When In3ScSr2O8 [R-3m, rhombohedral] is calculated with r2SCAN+rVV10 (remark: doubtful), the hole effective mass (harmonic mean over directions) is 2.152 m0.
When 2H-MoTe2 [P63/mmc] (+1.5% biaxial strain in the (11-20) plane) is calculated with LDA, the hole effective mass (harmonic mean over directions) is 1.555 m0, the elastic strain energy is 3.149 meV atom⁻¹ and the mean biaxial stress (tension positive) is 1.383 GPa.